Computed values

With r²SCAN, we obtain for As3 Ir4 La2 Sc1 in P-4m2 a La 5d orbital occupancy per atom of 2.2, an occupied La 5d band center relative to the Fermi level of -3.04 eV, a La 4f orbital occupancy per atom of 0.2, an occupied La 4f band center relative to the Fermi level of -2.07 eV, a Sc 3d orbital occupancy per atom of 1.9 and an occupied Sc 3d band center relative to the Fermi level of -2.76 eV.

With r²SCAN, we obtain for Ba1 Cu3 Ni2 in Cmcm a L* (CIELAB colour) of 79, a colour parameter a* of 0.00, a CIE 1976 b* coordinate of 4 and a colour coordinate C* (CIELAB) of 4.

With r2SCAN+U, we obtain for Cu1 Mn4 O8 in C2/m a magnetic moment on the copper atom of -0.65 Bohr magnetons.

With r²SCAN, we obtain for Ta2FeSi2 in C2/m a Fe-site V_zz of 3.92 ×10²¹ V/m² and an EFG asymmetry parameter η at the Fe site of 0.22.

With r²SCAN, we obtain for C1 Co2 Ga2 Ni4 in P4/mmm (remark: metallic, and in good metals electrons carry most of the heat) a ratio of bulk to shear moduli (K/G) of 2.06, a longitudinal elastic wave velocity (v_l) of 6.21 km/s, a shear sound velocity of 3.37 km/s, a mean sound speed of 3.76 km/s, a Θ_D of 509 K and a minimum lattice thermal conductivity κ_min of 1.5 W/mK.

With r2SCAN+U+rVV10, we obtain for Cl8 Co2 Cr1 K1 in R-3 a basal-plane hole effective mass of 4.6 m_0 and a hole effective mass along the c axis of 37 m_0.

With r²SCAN, we obtain for Ag1 Pd6 Pt1 in Fm-3m an average Bader volume of Pd of 15.0 Å3, an average Bader volume of Pt of 17.3 Å3 and an average Bader volume of Ag of 14.5 Å3.

Calculations on Cu2 Pt1 Sc2 in Immm with r²SCAN yield a resistivity × MFP, worst axis of 17.8 ×10⁻¹⁶ Ω m².